compound & space group & case & theory & remark & result \\
\hline
In₅FeLa & P4/mmm, tetragonal & mercury atom occupying an indium lattice site (Hg(In)) (12-fold site), sublattice concentration 1/20 & r2SCAN+rVV10 & not the ground state & density of states within about 0.4 eV of the Fermi level 0.519 states/eV per atom; spin polarisation near the Fermi level -20.71 %; net spin moment of the cell 8.281 μB; largest spin moment on one atom 2.501 μB \\
AgInSn & P2/m & neutral Sn vacancy, 24-atom cell & r2SCAN meta-GGA & - & density of states within about 0.4 eV of the Fermi level 0.371 states/eV per atom \\